| Compound | Symmetry | Case | Functional | Volume [Å³ per atom] |
|---|---|---|---|---|
| PdPtH$_{6}$ | R$\bar{3}$ | -1.6% biaxial strain in the (10-10) plane | HSE06 hybrid DFT | 8.5 |
| In3Ga4P6As | R3m | -3% biaxial strain in the (0001) plane | r2SCAN meta-GGA | 21.9 |
| ScIrCoIn | I$\bar{4}$m2 | - | r2SCAN meta-GGA | 15.7 |
| IrIn6 | P4/mmm | -1% biaxial strain in the (001) plane | HSE06 hybrid DFT | 23.8 |